{"compound": "SbSeBr", "space_group": "P63mc, hexagonal", "method": "PET-OMat-S+D3(BJ) (machine-learned potential)", "energy of formation [eV per atom]": -0.5}